Computed values

r2SCAN meta-GGA run on amorphous oxide with a metal composition of In:Ga:Zn = 1:2:1, In atom (neighbours O at 2.19, 2.19, 2.22, 2.25 and 2.31 Å; H at 1.75 Å; nearest metal Zn at 2.94 Å; 1.75 Å from the defect) at interstitial H (charge -1; as H on metal; nearest metals In at 1.8 Å, Ga at 2.2 Å, Ga at 2.7 Å, Zn at 3.1 Å and In at 3.1 Å) (remark: not checked against measurements; a learned potential made the glass; usually not the lowest form at this charge; without the cell's charged background, about 0.2 eV higher per unit of positive charge; with the core hole its sign may differ) finished: initial-state ΔBE(In 1s) vs. the In mean in the defect-free film = -0.03 eV, initial-state In 1s core-level shift (CLS) from the same atom's binding energy in the pristine structure = -0.70 eV
r2SCAN meta-GGA run on amorphous oxide with a metal composition of In:Ga:Zn = 2:3:1, In atom (bonded to 6 O; 3.72 Å from the defect) at an O vacancy (charge +2; the missing O was bonded to 2 Ga and 1 Zn; nearest metals Zn at 1.6 Å, Ga at 2.4 Å, Ga at 2.7 Å, Zn at 3.5 Å and Ga at 3.5 Å) (remark: not checked against measurements; a learned potential made the glass; without the cell's charged background, about 0.2 eV higher per unit of positive charge; with the core hole its sign may differ) finished: initial-state ΔBE(In 1s) vs. the In mean in the defect-free film = 0.08 eV, initial-state In 1s core-level shift (CLS) from the same atom's binding energy in the pristine structure = 0.14 eV
r2SCAN meta-GGA run on amorphous oxide with a metal composition of In:Ga:Zn = 4:2:3, In atom (bonded to 5 O; 3.22 Å from the defect) at interstitial H (charge -1; as a hydroxyl; nearest metals In at 2.6 Å, In at 2.7 Å, In at 3.0 Å, Zn at 3.0 Å and In at 3.2 Å) (remark: not checked against measurements; a learned potential made the glass; metals trap two of the electrons, and in HSE06 such forms are almost never as stable as charge +1; without the cell's charged background, about 0.2 eV higher per unit of positive charge; with the core hole its sign may differ) finished: initial-state ΔBE(In 1s) vs. the In mean in the defect-free film = 0.23 eV, initial-state In 1s core-level shift (CLS) from the same atom's binding energy in the pristine structure = 0.23 eV
r2SCAN meta-GGA run on InGaZnO4 with an amorphous structure, In atom (neighbours O at 2.04, 2.04, 2.14, 2.15 and 2.31 Å; nearest metal Ga at 2.84 Å; 2.7 Å from the defect) at interstitial H (charge +1; as a hydroxyl; nearest metals Ga at 2.4 Å, Ga at 2.6 Å, In at 2.7 Å, In at 2.8 Å and In at 2.8 Å) (remark: not checked against measurements; a learned potential made the glass; without the cell's charged background, about 0.2 eV higher per unit of positive charge; with the core hole its sign may differ) finished: initial-state ΔBE(In 1s) vs. the In mean in the defect-free film = 0.60 eV, initial-state In 1s core-level shift (CLS) from the same atom's binding energy in the pristine structure = 0.47 eV
r2SCAN meta-GGA run on amorphous oxide with a metal composition of In:Ga:Zn = 4:1:1, In atom (bonded to 5 O; 3.47 Å from the defect) at interstitial H (charge +1; as a hydroxyl; nearest metals Ga at 2.4 Å, In at 2.6 Å, In at 2.6 Å, In at 2.9 Å and Ga at 3.2 Å) (remark: not checked against measurements; a learned potential made the glass; without the cell's charged background, about 0.2 eV higher per unit of positive charge; with the core hole its sign may differ) finished: initial-state ΔBE(In 1s) vs. the In mean in the defect-free film = -0.31 eV, initial-state In 1s core-level shift (CLS) from the same atom's binding energy in the pristine structure = 0.03 eV
r2SCAN meta-GGA run on amorphous oxide with a metal composition of In:Ga:Zn = 3:1:2, In atom (bonded to 5 O; 3.52 Å from the defect) at an O vacancy holding two H (charge +2; as one H on metal and a hydroxyl; the missing O was bonded to 4 In; nearest metals In at 2.0 Å, In at 2.2 Å, In at 2.3 Å, In at 2.5 Å and Ga at 3.5 Å) (remark: not checked against measurements; a learned potential made the glass; includes a lasting rearrangement of the glass; without the cell's charged background, about 0.2 eV higher per unit of positive charge; with the core hole its sign may differ) finished: initial-state ΔBE(In 1s) vs. the In mean in the defect-free film = 0.10 eV, initial-state In 1s core-level shift (CLS) from the same atom's binding energy in the pristine structure = 0.38 eV
r2SCAN meta-GGA run on amorphous In-Ga oxide (In:Ga = 3:1), In atom (bonded to 5 O and 1 H; to 5 O without the defect; 2.04 Å from the defect) at an O vacancy holding one H (charge +1; as H on metal; the missing O was bonded to 3 In; nearest metals In at 2.0 Å, In at 2.1 Å, In at 2.2 Å, In at 3.7 Å and In at 3.7 Å) (remark: not checked against measurements; a learned potential made the glass; without the cell's charged background, about 0.2 eV higher per unit of positive charge; with the core hole its sign may differ) finished: initial-state ΔBE(In 1s) vs. the In mean in the defect-free film = 0.27 eV, initial-state In 1s core-level shift (CLS) from the same atom's binding energy in the pristine structure = 0.59 eV
r2SCAN meta-GGA run on amorphous ternary oxide containing indium and zinc in a mole ratio of 1 to 1, In atom (bonded to 5 O; to 4 O without the defect; 3.93 Å from the defect) at an O vacancy holding one H (charge -1; as H on metal; the missing O was bonded to 2 In and 1 Zn; nearest metals In at 1.9 Å, Zn at 2.1 Å, In at 2.2 Å, In at 3.2 Å and Zn at 3.6 Å) (remark: not checked against measurements; a learned potential made the glass; the structure isn't a minimum in HSE06; it may ionize in a larger cell; metals trap two of the electrons, and in HSE06 such forms are almost never as stable as charge +1; without the cell's charged background, about 0.2 eV higher per unit of positive charge; with the core hole its sign may differ) finished: initial-state ΔBE(In 1s) vs. the In mean in the defect-free film = 0.07 eV, initial-state In 1s core-level shift (CLS) from the same atom's binding energy in the pristine structure = -0.26 eV
r2SCAN meta-GGA run on amorphous In-Ga-Zn oxide (In:Ga:Zn = 2:1:2), In atom (bonded to 5 O and 1 H; to 6 O without the defect; 2.31 Å from the defect) at an O vacancy holding one H (charge -1; as H on metal; the missing O was bonded to 2 In, 1 Ga and 1 Zn; nearest metals Zn at 1.9 Å, In at 2.0 Å, In at 2.5 Å, Ga at 2.6 Å and Zn at 3.2 Å) (remark: not checked against measurements; a learned potential made the glass; metals trap two of the electrons, and in HSE06 such forms are almost never as stable as charge +1; without the cell's charged background, about 0.2 eV higher per unit of positive charge; with the core hole its sign may differ) finished: initial-state ΔBE(In 1s) vs. the In mean in the defect-free film = 0.04 eV, initial-state In 1s core-level shift (CLS) from the same atom's binding energy in the pristine structure = 0.32 eV
r2SCAN meta-GGA run on amorphous In-Ga-Zn oxide (In:Ga:Zn = 2:1:1), In atom (bonded to 6 O; 3.88 Å from the defect) at interstitial H (charge -1; as H on metal; nearest metals In at 1.9 Å, In at 2.0 Å, Ga at 3.2 Å, Ga at 3.3 Å and In at 3.3 Å) (remark: not checked against measurements; a learned potential made the glass; usually not the lowest form at this charge; without the cell's charged background, about 0.2 eV higher per unit of positive charge; with the core hole its sign may differ) finished: initial-state ΔBE(In 1s) vs. the In mean in the defect-free film = -0.25 eV, initial-state In 1s core-level shift (CLS) from the same atom's binding energy in the pristine structure = 0.02 eV
r2SCAN meta-GGA run on amorphous ternary oxide containing indium and zinc in a mole ratio of 2 to 1, In atom (bonded to 5 O; 3.84 Å from the defect) at an O vacancy holding one H (charge -1; as H on metal; the missing O was bonded to 3 In and 1 Zn; nearest metals In at 1.8 Å, In at 2.0 Å, Zn at 2.1 Å, In at 3.2 Å and In at 3.4 Å) (remark: not checked against measurements; a learned potential made the glass; it may ionize in a larger cell; metals trap two of the electrons, and in HSE06 such forms are almost never as stable as charge +1; includes a lasting rearrangement of the glass; without the cell's charged background, about 0.2 eV higher per unit of positive charge; with the core hole its sign may differ) finished: initial-state ΔBE(In 1s) vs. the In mean in the defect-free film = 0.01 eV, initial-state In 1s core-level shift (CLS) from the same atom's binding energy in the pristine structure = -0.02 eV
r2SCAN meta-GGA run on amorphous oxide with a metal composition of In:Ga:Zn = 10:1:1, In atom (bonded to 5 O and 1 H; to 5 O without the defect; 2.13 Å from the defect) at interstitial H (charge -1; as H on metal; nearest metals In at 1.8 Å, In at 2.1 Å, Ga at 2.9 Å, In at 3.6 Å and In at 3.7 Å) (remark: not checked against measurements; a learned potential made the glass; usually not the lowest form at this charge; without the cell's charged background, about 0.2 eV higher per unit of positive charge; with the core hole its sign may differ) finished: initial-state ΔBE(In 1s) vs. the In mean in the defect-free film = -0.47 eV, initial-state In 1s core-level shift (CLS) from the same atom's binding energy in the pristine structure = -0.36 eV
r2SCAN meta-GGA run on amorphous ternary oxide containing indium and gallium in a mole ratio of 2 to 1, In atom (bonded to 6 O; to 7 O without the defect; 2.64 Å from the defect) at an O vacancy (charge 0; the missing O was bonded to 4 In; nearest metals In at 1.9 Å, In at 2.1 Å, In at 2.2 Å, In at 2.6 Å and In at 3.6 Å) (remark: not checked against measurements; a learned potential made the glass; it may ionize in a larger cell; with the core hole its sign may differ) finished: initial-state ΔBE(In 1s) vs. the In mean in the defect-free film = 0.17 eV, initial-state In 1s core-level shift (CLS) from the same atom's binding energy in the pristine structure = -0.04 eV
r2SCAN meta-GGA run on amorphous oxide with a metal composition of In:Ga:Zn = 5:1:6, In atom (bonded to 5 O; 3.08 Å from the defect) at interstitial H (charge -1; as H on metal; nearest metals Zn at 1.7 Å, Zn at 1.7 Å, Ga at 2.8 Å, Zn at 3.0 Å and In at 3.1 Å) (remark: not checked against measurements; a learned potential made the glass; usually not the lowest form at this charge; without the cell's charged background, about 0.2 eV higher per unit of positive charge; with the core hole its sign may differ) finished: initial-state ΔBE(In 1s) vs. the In mean in the defect-free film = -0.01 eV, initial-state In 1s core-level shift (CLS) from the same atom's binding energy in the pristine structure = -0.01 eV
r2SCAN meta-GGA run on In2O3 with an amorphous structure, In atom (bonded to 6 O; 2.87 Å from the defect) at an O vacancy holding two H (charge 0; as two H on metals; the missing O was bonded to 4 In; nearest metals In at 2.0 Å, In at 2.2 Å, In at 2.3 Å, In at 2.6 Å and In at 3.7 Å) (remark: not checked against measurements; a learned potential made the glass; with the core hole its sign may differ) finished: initial-state ΔBE(In 1s) vs. the In mean in the defect-free film = -0.19 eV, initial-state In 1s core-level shift (CLS) from the same atom's binding energy in the pristine structure = 0.07 eV
r2SCAN meta-GGA run on amorphous oxide with a metal composition of In:Ga:Zn = 3:1:1, In atom (bonded to 5 O; 3.84 Å from the defect) at an O vacancy holding one H (charge +1; as H on metal; the missing O was bonded to 2 In and 2 Zn; nearest metals Zn at 2.0 Å, In at 2.1 Å, In at 2.4 Å, Zn at 2.6 Å and Zn at 3.1 Å) (remark: not checked against measurements; a learned potential made the glass; without the cell's charged background, about 0.2 eV higher per unit of positive charge; with the core hole its sign may differ) finished: initial-state ΔBE(In 1s) vs. the In mean in the defect-free film = 0.10 eV, initial-state In 1s core-level shift (CLS) from the same atom's binding energy in the pristine structure = 0.02 eV
r2SCAN meta-GGA run on amorphous oxide with a metal composition of In:Ga:Zn = 1:1:2, In atom (bonded to 5 O; 3.68 Å from the defect) at interstitial H (charge -1; as H on metal; nearest metals Zn at 1.7 Å, In at 1.9 Å, Zn at 3.2 Å, Ga at 3.3 Å and Ga at 3.3 Å) (remark: not checked against measurements; a learned potential made the glass; usually not the lowest form at this charge; without the cell's charged background, about 0.2 eV higher per unit of positive charge; with the core hole its sign may differ) finished: initial-state ΔBE(In 1s) vs. the In mean in the defect-free film = 0.09 eV, initial-state In 1s core-level shift (CLS) from the same atom's binding energy in the pristine structure = -0.05 eV